Simulation summary

## amorphous InGaZnO4, O atom (bonded to 1 Ga and 3 Zn; 3.02 Å from the defect) at an O vacancy holding one H (charge -1; as H on metal; the missing O was bonded to 1 Ga and 2 Zn; nearest metals Ga at 1.7 Å, Zn at 1.9 Å, Zn at 2.1 Å, Ga at 3.2 Å and Ga at 3.6 Å)
LAK on r²SCAN geometries results
remark: such values missed their lab check; a learned potential made the glass; it may ionize in a larger cell; metals trap two of the electrons, and in HSE06 such forms are almost never as stable as charge +1; the sign means little, as η is near 1
C_Q (e²qQ/h) of ¹⁷O: -2.96 MHz